Task: estimate the hybrid DFT (HSE06) result for a C dopant on a B site in hexagonal BN (at the measured lattice, charge 0, spin 1/2, about C3v symmetry, nucleus: B with 3 N at 1.44 to 1.45 Å, 2.49 Å from the atom with the most spin, mean of 6 alike) (remark: in a test radical the isotropic part was over 25% off the all-electron value).
Answer: ¹¹B Fermi contact term A_iso 1.57 MHz and ¹¹B anisotropic hyperfine constant b (A∥ = a + 2b) 1.72 MHz

Q: What does DFT (r2SCAN) give for a S dopant on an O site in rock-salt MgO?
A: The Bader charge of the S atom in charge state 0 is -1.69 e.

Task: estimate the r2SCAN-D4//PBE0-D3(BJ) result for the gas-phase reaction GeH3(iPr) → GeH3 + iPr.
Answer: bond dissociation enthalpy (BDE) at 298 K 268.2 kJ mol⁻¹

Task: estimate the harmonic transition-state theory on RPBE//rev-vdW-DF2 result for the step Al(CH₃)* + H* ⟶ CH₄* + Al* on the mixed Al/Sc-terminated Al₃Sc(111) slab.
Answer: base-10 logarithm of the per-site forward rate constant in s⁻¹ at 200 °C and unit coverages -8.7, base-10 logarithm of the per-site forward rate constant in s⁻¹ at 300 °C and unit coverages -4.9, base-10 logarithm of the per-site forward rate constant in s⁻¹ at 400 °C and unit coverages -2.2 and 300 °C reverse rate constant per site at unit coverages, log10(k/s⁻¹) -3.3

Task: estimate the CCSD(T)//PBE0-D3(BJ) result for the gas-phase reaction SiH3(NEt2) → SiH4 + EtN=CHMe (remark: not checked against measurements).
Answer: ΔH^‡(298 K), single step 303.1 kJ mol⁻¹

Q: What does transition-state theory on HSE06-D3(BJ)//r2SCAN+rVV10 give for bis(cyclopentadienyl)cobalt adsorbed on a full inhibitor layer of (dimethylamino)trimethylsilane (bound by SiMe3(NMe2) + H* → SiC3H9* + C2H7N; 2.8 per nm²) on a-SiO₂ slab with 4.1 surface OH per nm² (1.45 nm² surface unit cell) (remark: not checked against measurements; one patch of a glass that a learned potential made; the slab has a lower form; with estimated vibrations)?
A: The Arrhenius parameter Ea of molecular desorption at 250 °C is 0.42 eV, the base-10 logarithm of the rate constant for desorption of the intact molecule in s⁻¹ at 150 °C is 11.2, the base-10 logarithm of the rate constant for desorption of the intact molecule in s⁻¹ at 250 °C is 12.2 and the base-10 logarithm of the rate constant for desorption of the intact molecule in s⁻¹ at 350 °C is 12.8.

Task: estimate the r2SCAN-D4//ωB97X-D3(BJ) result for the dissociation of an isolated RuOI molecule into RuO and I⁻ upon capture of a free electron (remark: not checked against measurements; a ground state's spin is unsure).
Answer: thermochemical reaction threshold ΔE(0 K) -0.38 eV

Task: estimate the DFT (r2SCAN) result for Y-doped polar orthorhombic HfO₂ (Pca2₁) with Y on 6.25% of cation sites and charge-compensating vacancies on 1.56% of O sites ((111) film with εxx = εyy = +3% in the film plane, one quasirandom Hf₃₀Y₂O₆₃ supercell, monodomain, index 1 for the long axis, index 3 for the polarization direction relative to fluorite) (remark: not checked against measurements).
Answer: elastic constant C11 97 GPa, elastic constant C22 323 GPa, elastic constant C33 328 GPa, elastic constant C23 69 GPa, elastic constant C13 -15 GPa and elastic constant C12 7 GPa

Task: estimate the PBE0-D3(BJ)//ωB97X-D3(BJ) result for the gas-phase dissociative electron attachment e⁻ + SnMe3(NHtBu) → SnMe3⁻ + NHtBu (remark: not checked against measurements).
Answer: thermochemical reaction threshold ΔE(0 K) 1.44 eV

Task: estimate the binary-encounter-Bethe (BEB) theory on Hartree-Fock orbitals with an ωB97M-V threshold result for gaseous TiCp(OH)3 (name: (cyclopentadienyl)trihydroxotitanium) (remark: not checked against measurements; Hartree-Fock's electronic state may differ from DFT's).
Answer: total EI cross section (10 eV) 0.175 Å², total EI cross section (12 eV) 0.767 Å², total EI cross section (15 eV) 2.01 Å², total EI cross section (20 eV) 5.52 Å², total EI cross section (30 eV) 11.3 Å² and total EI cross section (50 eV) 16.6 Å²

Task: estimate the rev-vdW-DF2 on r2SCAN+rVV10 geometries result for the reaction Si-N + H2 → Si-H + H-N of one molecule with one Si-N bond in amorphous-phase Si₂N₂O (N bound to 3 Si is displaced from Si with 1 O and 3 N ligands, at a single representative 1.73 Å bond forming Si–N–Si angles of 86° and 119°) (remark: barely checked against measurements; a learned potential made the glass; other bonds change too; probably about 0.2 eV too low, to judge by coupled cluster on molecules; the highest of 3 saddles; the attacked bond doesn't fully break).
Answer: E(TS) − E(free molecule) − E(empty glass) 2.62 eV and activation energy Ea from the lowest-energy pre-reaction state at the bond 1.73 eV

Q: What does r2SCAN+rVV10//rev-vdW-DF2 give for adsorbed SiI₃N(CH₃)₂ on Si-terminated C54-TiSi₂(111) (remark: the same calculation in rev-vdW-DF2 missed its lab check on binding energies)?
A: The harmonic-oscillator adsorption free energy at 10 Pa, 200 °C is 0.58 eV, the harmonic-oscillator adsorption free energy at 10 Pa, 300 °C is 0.87 eV and the harmonic-oscillator adsorption free energy at 10 Pa, 400 °C is 1.16 eV.